We ran HSE06 on AlN (F-43m) and found that its net magnetic moment μ is 0.00 Bohr magnetons per atom.

When rhombohedral AlBiO$_3$ (R3c) is calculated with vdW-DF-cx, the net magnetic moment μ is 0.00 Bohr magnetons per atom.

We ran r2SCAN+rVV10 on O1-nickel(IV) oxide and found that its net magnetic moment μ is 0.00 Bohr magnetons per atom.

When rhombohedral Pt$_2$Pr$_3$ (R$\bar{3}$) is calculated with r2SCAN+rVV10 (remark: 4f moments left out), the net magnetic moment μ is 0.00 Bohr magnetons per atom.